Calculated properties

Experimentally, Ni (Fm-3m) has a C12 of 152 GPa (single crystal, 298 K), a C44 of 118.5 GPa (single crystal, 298 K, demagnetised), an ordered moment of 0.6 μB (fcc, for Ni, 0 K, neutron diffraction), a Poisson's ratio of 0.31 (293 K), a longitudinal speed of sound of 5608 m/s (293 K, unmagnetised, soft) and a transverse speed of sound of 3000 m/s (298 K). Calculations on Ni [Fm-3m] (initial structure: fcc) with DFT-r2SCAN yield a C$_{12}$ of 181.7 GPa, a C$_{44}$ of 146.3 GPa, a maximum site-projected spin moment of 0.721 Bohr magnetons, a ν (Hill average) of 0.296, a longitudinal wave velocity of the polycrystalline aggregate of 6.308 km s⁻¹ and a transverse wave speed c$_T$ in a polycrystalline solid of 3.396 km s⁻¹.
When Fe (Im-3m) is measured, the C12 is 135 GPa (α, single crystal, 298 K), the C44 is 116 GPa (α (ferrite), single crystal) and the ordered moment is 2.22 μB (bcc, for Fe, polarised neutron diffraction). With DFT (LDA), we obtain for Fe [Im-3m] (Fmmm symmetry prior to relaxation) a C$_{12}$ of 200.8 GPa, a C$_{44}$ of 150.5 GPa, a maximum site-projected spin moment of 1.970 Bohr magnetons and an E − E$_{bcc}$ of -1.38 meV atom⁻¹.